rev-vdW-DF2 on r²SCAN+rVV10 geometries predicts that one Ne atom on free-standing graphene with a trivacancy (remark: r2SCAN+rVV10 missed its lab check on the few such cases measured; partly strain, at r2SCAN+rVV10's lattice constant) has an energy at the translocation transition state relative to the isolated gas species and membrane of 2.82 eV.